First-principles data

With DD-RSH-CAM, we obtain for Y3Sc2InN6 (P2/m) a calculated maximum gap around the Fermi energy of 1.584 eV and a calculated HOMO-LUMO gap of 1.584 eV.

With LDA, we obtain for the (101) tetragonal Rh2BaGe2 surface (I4/mmm) (film 11.8 angstroms in thickness) a calculated electronic band gap of 0.00 eV.

Calculations on a Hg-on-In substitution (4-fold site) in rhombohedral In4MnMgS8 (R3m) (1/8 substitution) with MS0 (remark: not the ground state) yield an electronic density of states near the Fermi level (within about 0.4 eV) of 0.124 states/eV per atom, a spin polarisation in the vicinity of the Fermi level of 99.75 %, a net spin magnetic moment per cell of 9 μ_B and a largest on-site spin moment of 4.337 μ_B.

With GGA-PBEsol, we obtain for hexagonal In2AuNi3 (P-6m2) an electronic density of states near the Fermi level (within about 0.4 eV) of 0.723 states/eV per atom.